DFT results

| Crystal | Space group | Method | Computed band-gap energy [eV] |
|---|---|---|---|
| tetragonal Hf$_{5}$BN$_{4}$ | I4/m | DFT (r2SCAN) | 0.0 |
| rhombohedral ScAlO$_{3}$ | R3c | HSEsol | 6.7 |